First-principles data

## the reaction HCO* → CH* + O* on Si-terminated tetragonal WSi2(112)
harmonic transition-state theory on rev-vdW-DF2 results
remark: this method missed its lab check on barriers
log10(k1/s⁻¹), forward step, T = 200 °C: 4.9
log10(k1/s⁻¹), forward step, T = 300 °C: 6.4
log10(k1/s⁻¹), forward step, T = 400 °C: 7.4

## SrTiO3 (perovskite, 8 f.u.) with 1 Sc-for-Ti and 1 Ta-for-Ti substitutions, most stable configuration found, fully relaxed, monoclinic Cm, pseudocubic a ≤ b ≤ c
LDA results
remark: not checked against measurements; functionals give different space groups
cell parameter a: 3.881 Å
unit-cell edge length b: 3.890 Å
unit cell parameter c: 3.890 Å
volume per f.u.: 58.72 Å³
avg. ∠M–X–M (X = anion linking MX₆ octahedra): 167.6 degrees
largest deviation of α, β or γ from 90°: 0.3 degrees

## gas-phase reaction Ru(tmm)(CO)2 + SiH(OSiH3)3 → RuH(Si(OSiH3)3)(tmm)(CO)2, second reactant: a molecular model of a hydride; surface modeled: silica; tmm: trimethylenemethane
ωB97M-V//ωB97X-D3(BJ) results
remark: not checked against measurements; a species has a lower, rearranged form; the bond is only partly broken in the product
molar reaction enthalpy ΔrH at T = 298 K: -129.3 kJ mol⁻¹
ΔGr at 1 bar and 100 °C: -53.7 kJ mol⁻¹
ΔGr at 1 bar and 200 °C: -33.2 kJ mol⁻¹
ΔGr at 1 bar and 300 °C: -12.8 kJ mol⁻¹
ΔGr at 1 bar and 400 °C: 7.5 kJ mol⁻¹

## amorphous InGaZnO4, In atom (neighbours O at 2.07, 2.08, 2.15, 2.17 and 2.18 Å; nearest metal In at 3.19 Å; 4.97 Å from the defect) at an O vacancy (charge +1; the missing O was bonded to 2 In, 1 Ga and 1 Zn; nearest metals In at 2.1 Å, In at 2.2 Å, Ga at 2.4 Å, Zn at 2.5 Å and In at 3.2 Å)
HSE06 on r²SCAN geometries results
remark: a learned potential made the glass; this form is never the stable one in HSE06
integrated s spin density within the atom's PAW sphere: 0.002 electrons
p-projected spin density integrated over the atomic PAW sphere: 0.000 electrons
local d spin magnetization in the PAW sphere: 0.001 electrons

## single Ru adatom on Cu(111) with In in a quarter of its top layer
PBEsol results
remark: the same calculation in r2SCAN+rVV10 missed its lab check on metal adatoms; functionals disagree on its spin; the added element's arrangement is assumed
adsorption energy relative to the free atom (negative = bound): -4.936 eV

## O vacancy with added H near the amorphous SiO2/amorphous InGaZnO4 interface (model 2), in the amorphous InGaZnO4, 6.4 Å away from interface 2
HSE06 results
remark: one site in one model; one charge is only metastable; the glass itself may hold the carrier; the passivant doesn't stay bonded at the defect; includes a wider rearrangement of the stack; this method missed its lab check
ε(+3/+1) − E_VBM, a-InGaZnO4: 3.13 eV

## Si4O5N2 on Si(001), O vacancy (charge 0; 2.7 Å into the amorphous Si4O5N2 from the interface; nearest its centre are Si at 1.3 Å, Si at 1.4 Å and O at 2.4 Å) in a stack
PBEsol on HSE06 geometries results
remark: atoms' shifts narrowly missed their lab check; one small model of the interface
initial-state Si 2p XPS shift produced by the defect at a single atomic site 1.3 Å from its center: -0.05 eV
initial-state Si 2p XPS shift produced by the defect at a single atomic site 1.4 Å from its center: 0.06 eV
initial-state O 1s XPS shift produced by the defect at a single atomic site 2.4 Å from its center: 0.17 eV
mean defect-induced chemical shift of the oxygen 1s binding energy (initial state, 2 atoms at 2.5 Å from the defect centre): 0.01 eV
initial-state O 1s XPS shift produced by the defect at a single atomic site 2.6 Å from its center: -0.03 eV
initial-state N 1s XPS shift produced by the defect at a single atomic site 2.6 Å from its center: 0.21 eV

## non-polar Pbcn phase of ZrO2 with 12.5% of the cations replaced by Sc and 12.5% by Nb, fully relaxed, single Zr24Sc4Nb4O64 SQS
PBEsol results
remark: not checked against measurements
shortest edge length of the pseudo-cubic unit cell: 4.936 Å
length of the middle pseudocubic axis: 5.178 Å
longest pseudocubic lattice parameter: 5.677 Å

## isolated K adatom on an unsupported 1T-PtSe2 monolayer
rev-vdW-DF2 results
equilibrium charge state at midgap: 1 e

## B-substituted wurtzite Al0.67Sc0.33N (16.7% cation-site substitution), (0001) film, +3% epitaxial strain, one Al24Sc16B8N48 SQS supercell, single-domain state
PBEsol results
remark: not checked against measurements
elastic stiffness C11: 230 GPa
elastic stiffness C12: 118 GPa
elastic stiffness C13: 116 GPa
elastic stiffness C33: 149 GPa
elastic stiffness C44: 106 GPa

## amorphous indium gallium zinc oxide with an atomic ratio of In:Ga:Zn = 3:1:2, O atom (bonded to 1 In and 2 Ga; 2.45 Å from the defect) at interstitial H (charge -1; as H on metal; nearest metals Zn at 1.8 Å, In at 1.8 Å, Ga at 2.3 Å, Zn at 2.6 Å and In at 3.5 Å)
HSE06 on r²SCAN geometries results
remark: such values missed their lab check; a learned potential made the glass; usually not the lowest form at this charge
¹⁷O quadrupolar coupling constant C_Q: 5.52 MHz

## GeS2 (amorphous), reaction S-S + HF → S-F + H-S of one molecule with one S-S bond, at one 2.05 Å bond picked for a low transition state and as typical, with the attacked S bonded to 1 S and 1 Ge, and the leaving S to 1 S and 1 Ge at an angle of 100° to the bond
PBE0-D3(BJ) on r²SCAN+rVV10 geometries results
remark: a learned potential made the glass; the highest of 2 saddles; a higher saddle may lie on the way
calculated band gap Eg at Γ for the transition structure: 2.61 eV

## AuCl(PF3) → Au(PF3) + Cl (gas phase)
B2GP-PLYP-D3(BJ)//ωB97X-D3(BJ) results
remark: not checked against measurements
bond dissociation energy (BDE) at 0 K: 4.51 eV

## a-InZnO (In:Zn = 1:3), O atom (neighbours Zn at 1.88 Å (which has 3 O), Zn at 2.06 Å (4 O), Zn at 2.06 Å (4 O), In at 2.19 Å (6 O)), quenched structure 4, no defects, broadening of 1 eV, energy axis shifted so the ZnO peak matches experiment
r²SCAN with a full core hole results
remark: not checked against measurements; a learned potential made the glass
O K-edge absorption cross section at the 1st of 3 peaks: 0.88 Mb
peak absorption cross section at the oxygen K edge (2nd peak out of 3): 1.04 Mb
absolute height of the 3rd of 3 oxygen K-edge absorption peaks: 0.38 Mb

## Mo(NtBu)2(NMe2)2 adsorbed on Mo(110), with half a layer of O in threefold hollows (2×1), molecular adsorption, coverage 0.55 nm⁻²
r²SCAN+rVV10 results
adsorbate net charge from Bader analysis: 0.28 e
change in work function on adsorption (ΔΦ): -1.28 eV

## Cu(cyclo[CH2CH2CHCHCH2CHCHCH])(hfac) adsorbed on Al-terminated θ-CuAl2(001), hfac: hexafluoroacetylacetonate
rev-vdW-DF2 results
remark: a pose with a barely broken bond is lower; some starts fell apart, so it may be short-lived
q_ads (Bader): -3.19 e
ΔΦ (after minus before adsorption) at one adsorbate per 1.83 nm²: 0.00 eV
maximum harmonic vibrational wavenumber of the adsorbate: 3081 cm⁻¹

## clean Co(0001) surface, reaction CoCp2 → C10H9Co* + H* (by C-H scission; CoCp2 = bis(cyclopentadienyl)cobalt) at a full inhibitor layer of aniline (bound by aniline → C6H6N* + ½ H2; 2.0 per nm²), less one molecule per cell,, supercell area 1.47 nm², p_gas = 10 Pa
transition-state theory on optB88-vdW//r²SCAN+rVV10 results
remark: not checked against measurements; an unconfirmed saddle; with estimated vibrations
log10 of the rate constant from the adsorbed state in s⁻¹ at 250 °C: 9.0

## the reaction Mo(N(CH3)2)4* → Mo(CH3NCH2)(N(CH3)2)3* + H* on Mo/N-terminated β-Mo2N(001)
RPBE//rev-vdW-DF2 results
energy barrier for the surface reaction from the adsorbed initial state: 0.73 eV
TS energy vs. gas-phase reactant: 0.26 eV

## gaseous SiCl3(NCO), name: trichloro(isocyanato)silane
ωB97M-V without VV10//ωB97X-D3(BJ) results
dipole moment: 0.47 D

## N2O adsorbed on bare rutile-phase SnO2(110), molecular adsorption, coverage 0.78 nm⁻²
r²SCAN+rVV10 results
distortion energy of the surface on adsorption: 0.05 eV
adsorbate deformation energy: 0.02 eV
interaction energy (E_int) of the distorted fragments, adsorbate and surface: -0.72 eV
non-local dispersion part of the adsorption energy: -0.18 eV
ΔZPE_ads: 0.04 eV
maximum harmonic frequency of the adsorbate: 2383 cm⁻¹

## Si–N scission reaction between F⁻ and a water-solvated silicon nitride cluster (Si(NHSiH3)(NH2)2-NHSiH3), 3 additional explicit H₂O, etchant at 1 mol L⁻¹, associative reaction path
ωB97M-V/SMD//B3LYP-D4 results
remark: this method missed its lab check
reactant-complex free energy at 25 °C, referenced to the free reactants: 25.0 kJ mol⁻¹
free energy of the Si–F bond-forming transition state TS1 relative to the isolated reactants at 25 °C: 53.3 kJ mol⁻¹
free-energy difference at 25 °C (first intermediate, an adduct, minus separated reactants): 43.5 kJ mol⁻¹
G_rel of intermediate 2 (adduct, 25 °C, reference: reactants at infinite separation): 71.0 kJ mol⁻¹
Gibbs free energy of TS3 (Si-N bond cleavage) relative to the separated reactants at 25 °C: 79.9 kJ mol⁻¹
product-complex free energy at 25 °C, referenced to the free reactants: 14.1 kJ mol⁻¹

## a-InGaO (In:Ga = 1:5), Ga atom (bonded to 6 O; 2.95 Å from the defect) at an O vacancy holding two H (charge +2; as one H on metal and a hydroxyl; the missing O was bonded to 3 Ga; nearest metals Ga at 2.0 Å, Ga at 2.2 Å, Ga at 2.6 Å, Ga at 3.2 Å and Ga at 3.4 Å)
r2SCAN results
remark: such values missed their lab check; a learned potential made the glass
nuclear quadrupole coupling constant C_Q of ⁷¹Ga: -6.9 MHz
asymmetry ηQ of the quadrupole coupling tensor: 0.46

## additional H atom in a-Ti35Al15N50, in one cell, at the highest saddle of the easiest endless path, with nearby atoms Ti 1.73, Ti 1.84, N 2.23 Å away, without zero-point energy
PBEsol on rescaled r²SCAN geometries results
remark: not checked against measurements; for H in metallic glasses such barriers are mostly above the measured ones; a learned potential made the glass
per-atom activation energy of the permeation coefficient with H2 gas as the reference state: 1.12 eV
activation energy for diffusion Qd: 1.83 eV

## clean Ru(0001) surface, reaction HfCp(NMe2)3 → C11H22HfN3* + H* (by C-H scission; HfCp(NMe2)3 = (cyclopentadienyl)tris(dimethylamido)hafnium) at a full inhibitor layer of ethanethiol (bound by EtSH → C2H5S* + ½ H2; 6.3 per nm²), supercell area 1.57 nm², p_gas = 10 Pa
transition-state theory on r²SCAN+rVV10 results
remark: not checked against measurements; a product has no bond to the surface, and might desorb; an unconfirmed saddle; assumes that the H is carried off; with estimated vibrations
log10 of the net rate per site in s⁻¹ at 150 °C, ignoring competing reactions: -30.0
log10 of the net rate per site in s⁻¹ at 250 °C, ignoring competing reactions: -25.6
log10 of the net rate per site in s⁻¹ at 350 °C, ignoring competing reactions: -22.6